Calculations on gadolinium iron chloride (Gd6FeCl10) (P-1) with r2SCAN+rVV10 yield an electron mass 13° off the [10−1] direction of 24 m₀ and an electron effective mass at 20° from the b axis of 47 m₀.